First-principles data

Hf$_{3}$Ca$_{2}$N$_{5}$ [R$\bar{3}$m] | r2SCAN+rVV10 | magnetic moment: 0.00 μB/atom
Au$_{2}$Ac [P6/mmm] | r2SCAN+rVV10 | magnetic moment: 0.00 μB/atom
Li4Bi2WO10 [Pc] | r2SCAN+U | magnetic moment: 0.00 μB/atom
Sn$_{4}$Au$_{4}$MnLi$_{3}$ [P$\bar{4}$3m] | r2SCAN | magnetic moment: 0.33 μB/atom
Sc$_{2}$Si$_{2}$O$_{7}$ [P$\bar{1}$] | r2SCAN | magnetic moment: 0.00 μB/atom
HfCu$_{2}$Rb$_{2}$Te$_{4}$ [P4$_{2}$/mcm] | r2SCAN | magnetic moment: 0.00 μB/atom
Al$_{6}$CoNb$_{14}$C$_{7}$ [P6$_{3}$/m] | r2SCAN (remark: the magnetic order is undecided) | magnetic moment: 0.00 μB/atom
In$_{2}$TeSe [R3m] | r2SCAN+rVV10 | magnetic moment: 0.00 μB/atom